{"formula": "wurtzite mercury(II) selenide", "sg": "P6_3mc", "case": "(11-20) surface plane, terminated by HgSe over HgSe", "xc": "r2SCAN+rVV10", "surface energy σ [J/m^2]": 0.3}
{"formula": "VBaO3Cl", "sg": "Pnma", "case": "(001) surface plane, terminated by O over BaO2", "xc": "r2SCAN", "surface energy σ [J/m^2]": 0.3}
{"formula": "La2ZnGa10", "sg": "I4/mmm", "case": "(001) surface, ending in half a plane of Zn over 2 Ga", "xc": "r2SCAN", "surface energy σ [J/m^2]": 1.1}
{"formula": "Zr6CO", "sg": "R32", "case": "(10-10) surface plane, terminated by Zr6CO over Zr6CO", "xc": "r2SCAN", "surface energy σ [J/m^2]": 2.0}
{"formula": "Zr6C2O3N", "sg": "C2/m", "case": "(131) surface plane, terminated by Zr6C2O3N over Zr6C2O3N", "xc": "r2SCAN", "surface energy σ [J/m^2]": 1.6}
{"formula": "BT2", "sg": "Pnma", "case": "(100) surface plane, terminated by Ba over O and O", "xc": "r2SCAN", "surface energy σ [J/m^2]": 0.8}
{"formula": "Ca2V2O7(O2)", "sg": "C2/c", "case": "(001) surface, ending in O over O", "xc": "r2SCAN", "surface energy σ [J/m^2]": 0.5}
{"formula": "dysprosium sesquioxide", "sg": "Ia-3", "case": "(111) surface plane, terminated by 3 O over 3 O and 3 O", "xc": "r2SCAN", "surface energy σ [J/m^2]": 1.1}